Computed values

Within r²SCAN+SOC, the (110) facet of Ca5ZnIn4 (P4/mmm, #123) (8.0 Å thick layer) (remark: doubtful: the cells may differ in a second way, such as a distortion that only some of them made, so their differences needn't come from the stated change) is found to have an electronic density of states near the Fermi level (within about 0.2 eV) of 0.655 states/eV per atom.

FeNb2S6 (Cm, #8) was studied in r²SCAN+D3(BJ), where its compression modulus equals 52 GPa.

Within AM05, a neutral Pt vacancy (14-fold site) in Pt3NiAl4 (P4/mmm) (32-atom cell, from the pure elements) (remark: doubtful: it includes the strain energy of another functional's geometry) is found to have a ΔEf of 1.4 eV.

Mg2Zn2Al (P4/mbm, #127) was studied in LDA (remark: doubtful: it includes the strain energy of another functional's geometry), where its formation enthalpy equals 0.0 eV/atom.

The (100) surface of MgZnO2 (Pmma) (10.6 Å film) was studied in HSE12 (remark: doubtful: it includes the strain energy of another functional's geometry), where its surface formation energy equals 0.9 J/m².

Substitutional Ge on the B site (site 2 of 3) in AlB5N6 (C2, #5) (substituted fraction x = 1/20) was studied in r2SCAN, where its substitution energy E_sub equals 6.3 eV.

Within r2SCAN, a (110)-cut slab of Pd8ZnIn2 (~12 Å thick, indexed on the ordered crystal's axes, outermost In replaced by Tl) is found to have a WF of 4.4 eV.

The (100) facet of NbFe4B2 (Cmmm, #65) (5.0 Å thick layer) was studied in MACE-MPA-0 (machine-learned potential), where its surface formation energy equals 2.7 J/m².

MnFe3Ni (R3m) was studied in PBEsol (remark: doubtful), where its cell length a equals 2.424 Å, its unit-cell parameter c equals 30.00 Å, its ρ_calc equals 9.177 g/cc, its mean nearest-neighbor separation equals 2.398 Å and its average distance between Ni and its 12 nearest neighbours equals 2.452 Å.

Substitutional B on the C site (site 2 of 2) in Hf4GaC3 (P63/mmc, #194) (substituted fraction x = 1/18) was studied in PBEsol, where its substitution energy E_sub equals 1.3 eV.

The (101) facet of MgPd5Ag4 (P4/mmm, #123) (9.3 Å thick layer) was studied in PET-OMat-S (machine-learned potential), where its surface formation energy equals 1.3 J/m².

The (110) facet of tin (Sn) (Pa-3, #205) (4.2 Å thick layer) was studied in PBEsol (remark: doubtful: the cells may differ in a second way, such as a distortion that only some of them made, so their differences needn't come from the stated change), where its WF equals 4.6 eV. Experiment gives Sn (phase not stated) a work function of 4.4 eV (value at 0 K).

Within r2SCAN, the (10-10) facet of HfV2B6 (P6/mmm, #191) (18.2 Å thick layer) is found to have an electronic density of states near the Fermi level (within about 0.2 eV) of 0.379 states/eV per atom.

The neutral F interstitial in CdZnGeO4 (Cm, #8) (28-site supercell) was studied in LDA (remark: doubtful), where its total spin moment per cell equals 0.000 Bohr magnetons and its maximum site-projected spin moment equals 0.000 Bohr magnetons.

Within PET-OMat-S (machine-learned potential), the (11-20) facet of TaMoSi2C4 (P3m1, #156) (6.3 Å thick layer) is found to have a surface formation energy of 1.9 J/m².

Within PBEsol+SOC, yttrium hexaboride (YB6) (Pm-3m, #221) is found to have an electronic density of states near the Fermi level (within about 0.4 eV) of 0.120 states/eV per atom.